| Crystal | Symmetry | System | Functional | Result |
|---|---|---|---|---|
| Mn3Sr4Ge3O15(11-20) surface | P6_3/m | outermost layer 3 O, subsurface O and, on the other side, outermost layer 3 O, subsurface SrGeO | r²SCAN | average surface energy 1.26 J/m²; azimuthally averaged mean surface stress (tensile > 0) 0.5 N/m |
| BaLa2Te4 | Cmcm | (001) surface, ending in Te over La and, on the other side, ending in BaTe over Te | r²SCAN+rVV10 | average surface energy 0.49 J/m²; occupied surface-state level above the bulk VBM 0.21 eV; azimuthally averaged mean surface stress (tensile > 0) -0.3 N/m |
| RuCoSrO6(10-11) surface | P312 | outermost layer a half layer of O, subsurface 2 O and Ru and, on the other side, outermost layer a half layer of O, subsurface Co | r²SCAN+U | average surface energy 0.70 J/m²; azimuthally averaged mean surface stress (tensile > 0) 0.4 N/m |
| SnIn2PdBa(001) surface | I4mm | outermost layer Ba, subsurface Sn and, on the other side, outermost layer Pd, subsurface 2 In | r²SCAN | average surface energy 0.82 J/m²; azimuthally averaged mean surface stress (tensile > 0) 0.0 N/m |
| In4Ir4Sr3(211) surface | I-43m | outermost layer 2 In, subsurface Ir and, on the other side, outermost layer In, subsurface SrIrIn | r²SCAN | average surface energy 1.09 J/m²; azimuthally averaged mean surface stress (tensile > 0) 1.0 N/m |
| Hg2Ge2AsP3(001) surface | C2 | outermost layer a half layer of As, subsurface Hg | r²SCAN | average surface energy 0.57 J/m²; azimuthally averaged mean surface stress (tensile > 0) 1.7 N/m |
| AuCuRhMg(010) surface | Pmmm | outermost layer MgAu, subsurface RhCu and, on the other side, outermost layer RhCu, subsurface MgAu | r²SCAN | average surface energy 1.71 J/m²; azimuthally averaged mean surface stress (tensile > 0) 1.6 N/m |
| IrTi3Sr4O12(100) surface | P4/m | outermost layer 2 O, subsurface Sr2Ti2O2 and, on the other side, outermost layer 2 O, subsurface Sr2TiIrO2 | r²SCAN | average surface energy 1.32 J/m²; azimuthally averaged mean surface stress (tensile > 0) 0.6 N/m |
| TaCa3O6(21-31) surface | R-3 | outermost layer 2 O, subsurface Ta and, on the other side, outermost layer O, subsurface O and CaO2 | r²SCAN | average surface energy 0.67 J/m²; azimuthally averaged mean surface stress (tensile > 0) 0.3 N/m |
| Ni3Ge(001) surface | I4/mmm | outermost layer NiGe, subsurface 2 Ni and, on the other side, outermost layer 2 Ni, subsurface NiGe | r²SCAN | average surface energy 2.13 J/m²; azimuthally averaged mean surface stress (tensile > 0) 2.7 N/m |
| Sn10Y11(001) surface | I4/mmm | outermost layer a half layer of Y, subsurface Sn and, on the other side, outermost layer a half layer of Y, subsurface Y4Sn8 | r²SCAN | average surface energy 1.05 J/m²; azimuthally averaged mean surface stress (tensile > 0) 0.8 N/m |
| Nb2Zr2C3(100) surface | C2/m | outermost layer Zr, subsurface Nb and, on the other side, outermost layer C, subsurface Zr | r²SCAN | average surface energy 3.13 J/m²; azimuthally averaged mean surface stress (tensile > 0) -0.5 N/m |